DFT results

pair of neutral Co and Lu atoms in vacuum, pair potential normalized to the Coulomb repulsion of the bare nuclei, lowest electronic state obtained by scalar-relativistic r²SCAN (remark: not checked against measurements) -> screening function (0.3 Å apart) 0.114, screening function (0.35 Å apart) 0.0879, screening function (0.4 Å apart) 0.0676, screening function (0.45 Å apart) 0.0526, screening function (0.5 Å apart) 0.0416, screening function (0.6 Å apart) 0.0267
pair of neutral Ne and Lu atoms in vacuum, pair potential normalized to the Coulomb repulsion of the bare nuclei, lowest electronic state obtained by scalar-relativistic r²SCAN (remark: not checked against measurements) -> screening function (1.2 Å apart) 0.00375, screening function (1.3 Å apart) 0.00264, screening function (1.4 Å apart) 0.00183, screening function (1.5 Å apart) 0.00126, screening function (1.6 Å apart) 0.000867, screening function (1.8 Å apart) 0.000415
an isolated pair of neutral Al and In atoms, lowest electronic state found, the interaction energy over the bare nuclei's repulsion by scalar-relativistic r²SCAN (remark: not checked against measurements) -> screening function (0.2 Å apart) 0.247, screening function (0.25 Å apart) 0.190, screening function (0.3 Å apart) 0.151, screening function (0.35 Å apart) 0.123, screening function (0.4 Å apart) 0.0993, screening function (0.45 Å apart) 0.0802
an isolated pair of neutral Cl and Nb atoms, lowest electronic state found, the interaction energy over the bare nuclei's repulsion by scalar-relativistic r²SCAN (remark: not checked against measurements) -> screening function (0.25 Å apart) 0.190, screening function (0.3 Å apart) 0.149, screening function (0.35 Å apart) 0.121, screening function (0.4 Å apart) 0.0986, screening function (0.45 Å apart) 0.0789, screening function (0.5 Å apart) 0.0640
pair of neutral B and Re atoms in vacuum, pair potential normalized to the Coulomb repulsion of the bare nuclei, lowest electronic state obtained by scalar-relativistic r²SCAN (remark: not checked against measurements) -> screening function (0.5 Å apart) 0.0539, screening function (0.6 Å apart) 0.0362
an isolated pair of neutral K and Sn atoms, lowest electronic state found, the interaction energy over the bare nuclei's repulsion by scalar-relativistic r²SCAN (remark: not checked against measurements) -> screening function (0.25 Å apart) 0.180, screening function (0.3 Å apart) 0.144, screening function (0.35 Å apart) 0.113, screening function (0.4 Å apart) 0.0907, screening function (0.45 Å apart) 0.0741, screening function (0.5 Å apart) 0.0616
pair of neutral Ni and La atoms in vacuum, pair potential normalized to the Coulomb repulsion of the bare nuclei, lowest electronic state obtained by scalar-relativistic r²SCAN (remark: not checked against measurements; r2SCAN's free La atom has a configuration that isn't the lowest in CCSD(T)) -> screening function (1 Å apart) 0.00606, screening function (1.1 Å apart) 0.00395, screening function (1.2 Å apart) 0.00255, screening function (1.3 Å apart) 0.00161, screening function (1.4 Å apart) 0.000958, screening function (1.5 Å apart) 0.000506
an isolated pair of neutral Si and Ni atoms, lowest electronic state found, the interaction energy over the bare nuclei's repulsion by scalar-relativistic r²SCAN (remark: not checked against measurements) -> screening function (0.2 Å apart) 0.265, screening function (0.25 Å apart) 0.210, screening function (0.3 Å apart) 0.165, screening function (0.35 Å apart) 0.130, screening function (0.4 Å apart) 0.104, screening function (0.45 Å apart) 0.0834
pair of neutral Cl and Cr atoms in vacuum, pair potential normalized to the Coulomb repulsion of the bare nuclei, lowest electronic state obtained by scalar-relativistic r²SCAN (remark: not checked against measurements) -> screening function (1.1 Å apart) 0.00825, screening function (1.2 Å apart) 0.00581, screening function (1.3 Å apart) 0.00392, screening function (1.4 Å apart) 0.00245, screening function (1.5 Å apart) 0.00131, screening function (1.6 Å apart) 0.000441
pair of neutral La and Lu atoms in vacuum, pair potential normalized to the Coulomb repulsion of the bare nuclei, lowest electronic state obtained by scalar-relativistic r²SCAN (remark: not checked against measurements; r2SCAN's free La atom has a configuration that isn't the lowest in CCSD(T)) -> screening function (1.8 Å apart) 0.000282, screening function (2 Å apart) 0.000105, screening function (2.2 Å apart) 6.91e-06, screening function (2.4 Å apart) -4.38e-05, screening function (2.6 Å apart) -7.39e-05
pair of neutral Si and V atoms in vacuum, pair potential normalized to the Coulomb repulsion of the bare nuclei, lowest electronic state obtained by scalar-relativistic r²SCAN (remark: not checked against measurements; r2SCAN's free V atom has a configuration that isn't the lowest in CCSD(T)) -> screening function (0.8 Å apart) 0.0299, screening function (0.9 Å apart) 0.0209, screening function (1 Å apart) 0.0141, screening function (1.1 Å apart) 0.00954, screening function (1.2 Å apart) 0.00647, screening function (1.3 Å apart) 0.00439
pair of neutral Os and Au atoms in vacuum, pair potential normalized to the Coulomb repulsion of the bare nuclei, lowest electronic state obtained by scalar-relativistic r²SCAN (remark: not checked against measurements; lacks spin-orbit coupling, which matters here) -> screening function (2 Å apart) 1.08e-05, screening function (2.2 Å apart) -4.49e-05, screening function (2.4 Å apart) -6.58e-05
an isolated pair of neutral Be and V atoms, lowest electronic state found, the interaction energy over the bare nuclei's repulsion by scalar-relativistic r²SCAN (remark: not checked against measurements; r2SCAN's free V atom has a configuration that isn't the lowest in CCSD(T)) -> screening function (0.6 Å apart) 0.0654, screening function (0.7 Å apart) 0.0457, screening function (0.8 Å apart) 0.0308, screening function (0.9 Å apart) 0.0206, screening function (1 Å apart) 0.0140, screening function (1.1 Å apart) 0.00993
pair of neutral Y and Xe atoms in vacuum, pair potential normalized to the Coulomb repulsion of the bare nuclei, lowest electronic state obtained by scalar-relativistic r²SCAN (remark: not checked against measurements) -> screening function (0.8 Å apart) 0.0166, screening function (0.9 Å apart) 0.0120, screening function (1 Å apart) 0.00901, screening function (1.1 Å apart) 0.00688, screening function (1.2 Å apart) 0.00530, screening function (1.3 Å apart) 0.00408
pair of neutral Cr and Ni atoms in vacuum, pair potential normalized to the Coulomb repulsion of the bare nuclei, lowest electronic state obtained by scalar-relativistic r²SCAN (remark: not checked against measurements) -> screening function (2 Å apart) -0.000200
pair of neutral He and Y atoms in vacuum, pair potential normalized to the Coulomb repulsion of the bare nuclei, lowest electronic state obtained by scalar-relativistic r²SCAN (remark: not checked against measurements) -> screening function (0.07 Å apart) 0.581, screening function (0.1 Å apart) 0.486, screening function (0.125 Å apart) 0.422, screening function (0.15 Å apart) 0.367, screening function (0.2 Å apart) 0.283, screening function (0.25 Å apart) 0.227
pair of neutral Tl and Pb atoms in vacuum, pair potential normalized to the Coulomb repulsion of the bare nuclei, lowest electronic state obtained by scalar-relativistic r²SCAN (remark: not checked against measurements; lacks spin-orbit coupling, which matters here) -> screening function (1.2 Å apart) 0.00225, screening function (1.3 Å apart) 0.00160, screening function (1.4 Å apart) 0.00112, screening function (1.5 Å apart) 0.000780, screening function (1.6 Å apart) 0.000541, screening function (1.8 Å apart) 0.000250
pair of neutral K and Ge atoms in vacuum, pair potential normalized to the Coulomb repulsion of the bare nuclei, lowest electronic state obtained by scalar-relativistic r²SCAN (remark: not checked against measurements) -> screening function (1.8 Å apart) 0.000994, screening function (2 Å apart) 0.000515, screening function (2.2 Å apart) 0.000124, screening function (2.4 Å apart) -0.000181, screening function (2.6 Å apart) -0.000384
pair of neutral Se and Pt atoms in vacuum, pair potential normalized to the Coulomb repulsion of the bare nuclei, lowest electronic state obtained by scalar-relativistic r²SCAN (remark: not checked against measurements; lacks spin-orbit coupling, which matters here) -> screening function (1.1 Å apart) 0.00374, screening function (1.2 Å apart) 0.00249, screening function (1.3 Å apart) 0.00162, screening function (1.4 Å apart) 0.00102, screening function (1.5 Å apart) 0.000591, screening function (1.6 Å apart) 0.000294
an isolated pair of neutral Li and Tl atoms, lowest electronic state found, the interaction energy over the bare nuclei's repulsion by scalar-relativistic r²SCAN (remark: not checked against measurements) -> screening function (0.125 Å apart) 0.356, screening function (0.15 Å apart) 0.303, screening function (0.2 Å apart) 0.224, screening function (0.25 Å apart) 0.173, screening function (0.3 Å apart) 0.138, screening function (0.35 Å apart) 0.111
pair of neutral Sb and Au atoms in vacuum, pair potential normalized to the Coulomb repulsion of the bare nuclei, lowest electronic state obtained by scalar-relativistic r²SCAN (remark: not checked against measurements) -> screening function (1.5 Å apart) 0.000911, screening function (1.6 Å apart) 0.000594, screening function (1.8 Å apart) 0.000210, screening function (2 Å apart) 2.05e-05, screening function (2.2 Å apart) -6.81e-05, screening function (2.4 Å apart) -0.000104
pair of neutral Os and Bi atoms in vacuum, pair potential normalized to the Coulomb repulsion of the bare nuclei, lowest electronic state obtained by scalar-relativistic r²SCAN (remark: not checked against measurements) -> screening function (0.45 Å apart) 0.0407, screening function (0.5 Å apart) 0.0314, screening function (0.6 Å apart) 0.0197, screening function (0.7 Å apart) 0.0129, screening function (0.8 Å apart) 0.00867, screening function (0.9 Å apart) 0.00594
pair of neutral Na and Ta atoms in vacuum, pair potential normalized to the Coulomb repulsion of the bare nuclei, lowest electronic state obtained by scalar-relativistic r²SCAN (remark: not checked against measurements; lacks spin-orbit coupling, which matters here) -> screening function (2.6 Å apart) -0.000118
an isolated pair of neutral S and Tc atoms, lowest electronic state found, the interaction energy over the bare nuclei's repulsion by scalar-relativistic r²SCAN (remark: not checked against measurements; r2SCAN's free Tc atom has a configuration that isn't the lowest in CCSD(T)) -> screening function (0.9 Å apart) 0.0156, screening function (1 Å apart) 0.0106, screening function (1.1 Å apart) 0.00718, screening function (1.2 Å apart) 0.00481, screening function (1.3 Å apart) 0.00313, screening function (1.4 Å apart) 0.00186
an isolated pair of neutral Sc and Mn atoms, lowest electronic state found, the interaction energy over the bare nuclei's repulsion by scalar-relativistic r²SCAN (remark: not checked against measurements) -> screening function (0.2 Å apart) 0.262, screening function (0.25 Å apart) 0.203, screening function (0.3 Å apart) 0.157, screening function (0.35 Å apart) 0.122, screening function (0.4 Å apart) 0.0975, screening function (0.45 Å apart) 0.0795
pair of neutral Kr and Rb atoms in vacuum, pair potential normalized to the Coulomb repulsion of the bare nuclei, lowest electronic state obtained by scalar-relativistic r²SCAN (remark: not checked against measurements) -> screening function (1.3 Å apart) 0.00466, screening function (1.4 Å apart) 0.00368, screening function (1.5 Å apart) 0.00291, screening function (1.6 Å apart) 0.00228, screening function (1.8 Å apart) 0.00139, screening function (2 Å apart) 0.000830
pair of neutral Ba and Pt atoms in vacuum, pair potential normalized to the Coulomb repulsion of the bare nuclei, lowest electronic state obtained by scalar-relativistic r²SCAN (remark: not checked against measurements) -> screening function (0.4 Å apart) 0.0578, screening function (0.45 Å apart) 0.0454, screening function (0.5 Å apart) 0.0365, screening function (0.6 Å apart) 0.0243, screening function (0.7 Å apart) 0.0163, screening function (0.8 Å apart) 0.0112
pair of neutral Co and Ir atoms in vacuum, pair potential normalized to the Coulomb repulsion of the bare nuclei, lowest electronic state obtained by scalar-relativistic r²SCAN (remark: not checked against measurements; r2SCAN's free Co atom has a configuration that isn't the lowest in CCSD(T); lacks spin-orbit coupling, which matters here) -> screening function (1.6 Å apart) 0.000169, screening function (1.8 Å apart) -9.45e-05, screening function (2 Å apart) -0.000192
pair of neutral Br and Te atoms in vacuum, pair potential normalized to the Coulomb repulsion of the bare nuclei, lowest electronic state obtained by scalar-relativistic r²SCAN (remark: not checked against measurements) -> screening function (0.3 Å apart) 0.123, screening function (0.35 Å apart) 0.0976, screening function (0.4 Å apart) 0.0780, screening function (0.45 Å apart) 0.0619, screening function (0.5 Å apart) 0.0501, screening function (0.6 Å apart) 0.0345
pair of neutral In and La atoms in vacuum, pair potential normalized to the Coulomb repulsion of the bare nuclei, lowest electronic state obtained by scalar-relativistic r²SCAN (remark: not checked against measurements) -> screening function (0.35 Å apart) 0.0862, screening function (0.4 Å apart) 0.0688, screening function (0.45 Å apart) 0.0554, screening function (0.5 Å apart) 0.0452, screening function (0.6 Å apart) 0.0300, screening function (0.7 Å apart) 0.0206
pair of neutral N and Pt atoms in vacuum, pair potential normalized to the Coulomb repulsion of the bare nuclei, lowest electronic state obtained by scalar-relativistic r²SCAN (remark: not checked against measurements) -> screening function (0.5 Å apart) 0.0529, screening function (0.6 Å apart) 0.0349, screening function (0.7 Å apart) 0.0225
pair of neutral As and Pt atoms in vacuum, pair potential normalized to the Coulomb repulsion of the bare nuclei, lowest electronic state obtained by scalar-relativistic r²SCAN (remark: not checked against measurements; lacks spin-orbit coupling, which matters here) -> screening function (1.8 Å apart) -4.39e-05, screening function (2 Å apart) -0.000185